formula, system, functional, Cu–O bond length in the adsorbate [Å], longest carbon-fluorine bond length in the adsorbate [Å]
Cu(hfac) adsorbed on Al/Cu-terminated η2-CuAl(001) (axes b < c < a), hfac: hexafluoroacetylacetonate, rev-vdW-DF2, 2.05, 1.37